First-principles data

1. a free-standing (100) film of 6 cation layers cut from polar orthorhombic (Pca21) HfO2, polar axis c, 1×2 cell, bare, doped with 1 Ti for Hf per 51 Å² cell, dopants in the second cation layer: r2SCAN+rVV10 (remark: not checked against measurements) average effective coordination number of Ti 5.2, mean Ti–ligand bond length 1.949 Å, avg. Ti partial charge (Bader) 2.33 e, change in bond vectors far from the dopant atoms (mean) 0.01 Å
2. freestanding Hf0.5Zr0.5O2 membrane with (-111) faces and 6 cation layers, derived from the monoclinic P21/c polymorph, Hf and Zr in alternate planes, bare, doped with 1 Ti for Hf per 44 Å² cell, dopants in the second cation layer: r2SCAN+rVV10 (remark: not checked against measurements) average effective coordination number of Ti 5.5, mean Ti–ligand bond length 1.998 Å, avg. Ti partial charge (Bader) 2.33 e, change in bond vectors far from the dopant atoms (mean) 0.01 Å